Simulation summary

transition-state theory on HSE06-D3(BJ)//r²SCAN+rVV10 run on amorphous SiO2 surface with an OH density of 4.1 nm⁻², reaction C6H4N3* + H2O → benzotriazole + OH* at a full inhibitor layer of benzotriazole (bound by benzotriazole + OH* → C6H4N3* + H2O; 2.1 per nm²), surface cell area 1.45 nm², p = 10 Pa (remark: r2SCAN+rVV10 missed its lab check on layers' densities and losses; a higher saddle may lie on the way; one patch of a glass that a learned potential made; the slab has a lower form) finished: Arrhenius activation energy at 250 °C, relative to the adsorbed state = 0.61 eV, log10 of the forward rate constant from the adsorbed state (s⁻¹) at 250 °C = 6.8, log10 kr (reverse reaction, kr in s⁻¹) at 250 °C = 2.1, decadic logarithm of the reaction probability per incident molecule at 250 °C = -4.7
transition-state theory on optB88-vdW//r²SCAN+rVV10 run on bare Ru(0001), reaction Ru(tmm)(CO)3 → Ru(tmm)(CO)2* + CO* (Ru(tmm)(CO)3 = tricarbonyl(trimethylenemethane)ruthenium) at a full inhibitor layer of pentanenitrile (bound by BuCN → C5H8N* + ½ H2; 2.5 per nm²), 1.57 nm² cell, gas at 10 Pa (remark: not checked against measurements; from a constrained structure, not a true saddle; the inhibitors move aside, over an unknown barrier; the top may be a constrained point on the way into the layer; with estimated vibrations) finished: Arrhenius activation energy at 250 °C, relative to the adsorbed state = 1.31 eV, log10 of the forward rate constant from the adsorbed state (s⁻¹) at 250 °C = 0.2, log10 kr (reverse reaction, kr in s⁻¹) at 250 °C = 2.9, lg(rf / s⁻¹) per site, reverse reaction excluded, T = 250 °C = -6.1
transition-state theory on r²SCAN+rVV10 run on amorphous Al2O3 surface with an OH density of 7.2 nm⁻², reaction O-H* + Mo(NMe2)4 → O-Mo(NMe2)3* + HNMe2 (Mo(NMe2)4 = tetrakis(dimethylamido)molybdenum) at a full inhibitor layer of (dimethylamino)trimethylsilane (bound by SiMe3(NMe2) + H* → SiC3H9* + C2H7N; 2.7 per nm²), less one molecule per cell,, surface cell area 1.11 nm², p = 10 Pa (remark: not checked against measurements; its electronic state is in doubt; one patch of a glass that a learned potential made; the slab has a lower form; with estimated vibrations) finished: Arrhenius activation energy at 250 °C, relative to the adsorbed state = 0.98 eV, lg(A/s⁻¹) for the forward reaction of the adsorbed reactant, T = 250 °C = 10.2, log10 of the forward rate constant from the adsorbed state (s⁻¹) at 250 °C = 0.8, log10 kr (reverse reaction, kr in s⁻¹) at 250 °C = 6.5, decadic logarithm of the reaction probability per incident molecule at 250 °C = -10.5
transition-state theory on rev-vdW-DF2//r²SCAN+rVV10 run on clean (001) surface of C54-type TiSi2, reaction MoCl5 → MoCl4* + Cl* at a full inhibitor layer of (dimethylamino)trimethylsilane (bound by SiMe3(NMe2) → SiC3H9* + C2H6N*; 1.3 per nm²), surface cell area 1.57 nm², p = 10 Pa (remark: not checked against measurements; from a constrained structure, not a true saddle; the slab has a lower form; with estimated vibrations) finished: Arrhenius activation energy at 400 °C, relative to the adsorbed state = 1.48 eV, log10 of the forward rate constant from the adsorbed state (s⁻¹) at 400 °C = 2.1, lg(rf / s⁻¹) per site, reverse reaction excluded, T = 400 °C = 2.1